Computed values

According to r²SCAN, Mo3NH3 [P-3m1] has a shear modulus of 74 GPa and a tensile modulus of 202 GPa.
At the r2SCAN+rVV10 level, GdBi31O16Se32 [P4mm] shows a shear modulus of 24 GPa and a tensile modulus of 65 GPa.
According to r²SCAN, ThCo3 intermetallic [P2_1/m] has a shear modulus of 34 GPa and a tensile modulus of 92 GPa.
At the GGA-PBEsol level, eta-phase (Nb3Ni2Si) shows a shear modulus of 62 GPa and a tensile modulus of 168 GPa.
According to r²SCAN, the vanadium tungsten aluminum carbide V2W2AlC3 [P6_3/mmc] has a shear modulus of 128 GPa and a tensile modulus of 328 GPa.
At the GGA-PBEsol level, the magnesium beryllium fluoride MgBeF4 [Cmcm] shows a shear modulus of 37 GPa and a tensile modulus of 90 GPa.
According to r²SCAN, LaAgPd5ThS8 [Pmmm] has a shear modulus of 30 GPa and a tensile modulus of 82 GPa.
At the r²SCAN level, Pd5Pb intermetallic [P-3m1] shows a shear modulus of 34 GPa and a tensile modulus of 96 GPa.
At the r2SCAN+rVV10 level, CaLa2O2F4 [I4/mmm] shows a shear modulus of 48 GPa and a tensile modulus of 125 GPa.
According to r²SCAN, NbCoAl intermetallic [Pnma] has a shear modulus of 99 GPa and a tensile modulus of 251 GPa.
At the r²SCAN level, NaCaSnSbO6 [R-3] shows a shear modulus of 47.9 GPa and a tensile modulus of 124 GPa.
According to r2SCAN+rVV10, La4Pd2ThTe8 [I-4] has a shear modulus of 25 GPa and a tensile modulus of 66 GPa.
At the r2SCAN+U level, Fe7O9F3 [R3] shows a shear modulus of 57 GPa and a tensile modulus of 152 GPa.
According to r²SCAN, Pd4Sb7P [R3] has a shear modulus of 38 GPa and a tensile modulus of 102 GPa.
According to r²SCAN, NaLi2In3Rh4F24 [R-3] has a shear modulus of 27 GPa and a tensile modulus of 69 GPa.
At the r2SCAN+rVV10 level, Ga4SeS3 [P6_3/mmc] shows a shear modulus of 21 GPa and a tensile modulus of 53 GPa.
According to GGA-PBEsol, La4Au9Ga24 [C2/m] has a shear modulus of 26 GPa and a tensile modulus of 72 GPa.
According to r²SCAN, Zr2Ta4Ni6Al intermetallic [R-3m] has a shear modulus of 101 GPa and a tensile modulus of 258 GPa.
At the r²SCAN level, the lithium niobium vanadium oxide Li3Nb2VO6 [Cmcm] shows a shear modulus of 115 GPa and a tensile modulus of 280 GPa.
At the r²SCAN level, HfMnBi intermetallic [P4/nmm] shows a shear modulus of 29 GPa and a tensile modulus of 77 GPa.
At the r2SCAN+rVV10 level, the barium lead oxide Ba3PbO [Imma] shows a shear modulus of 26 GPa and a tensile modulus of 65 GPa.
According to r²SCAN, CoTe2 [Pbcn] has a shear modulus of 47 GPa and a tensile modulus of 117 GPa.
In experiments on HfCoSb (F-43m), the Young's modulus is 192 GPa (half-Heusler, polycrystal, spark plasma sintered, PEM). At the r²SCAN level, half-Heusler HfCoSb shows a shear modulus of 92 GPa and a tensile modulus of 229 GPa.
At the r2SCAN+U level, Ba2NiNbO6 [R-3m] shows a shear modulus of 73 GPa and a tensile modulus of 185 GPa.
At the r²SCAN level, dihafnium nitride [I4_1/amd] shows a shear modulus of 98 GPa and a tensile modulus of 251 GPa.
According to r²SCAN, Co39Ni40 intermetallic [I4/m] has a shear modulus of 84 GPa and a tensile modulus of 222 GPa.
According to r²SCAN, SrNb2O6 [P-31m] has a shear modulus of 43 GPa and a tensile modulus of 114 GPa.
At the r²SCAN level, ScCuSn intermetallic [P6_3mc] shows a shear modulus of 62 GPa and a tensile modulus of 152 GPa.
According to r²SCAN, the strontium palladium phosphide Sr2Pd12P7 [P-3] has a shear modulus of 33 GPa and a tensile modulus of 91 GPa.
At the r²SCAN level, Y5AgAlBi intermetallic [Fmmm] shows a shear modulus of 30 GPa and a tensile modulus of 76 GPa.
According to r²SCAN, the magnesium cadmium zinc sulfide Mg2CdZn2S5 [Pm] has a shear modulus of 25 GPa and a tensile modulus of 66 GPa.
According to GGA-PBEsol, LaTa2Ru3 intermetallic [P4/mmm] has a shear modulus of 72 GPa and a tensile modulus of 189 GPa.